{"formula": "interface of In0.1875Ga0.8125As with GaAs0.625Sb0.375, strained to In0.3125Al0.6875As (001)", "xc": "HSE06 with spin–orbit coupling", "electron barrier from the first layer into the second [eV]": 0.272, "hole barrier from the first layer into the second [eV]": -0.332, "calculated first layer's gap [eV]": 0.840, "calculated second layer's gap [eV]": 0.780}
{"formula": "ZrIr2 on GaN(000-1)", "xc": "r2SCAN", "interface energy [J/m²]": 1.37}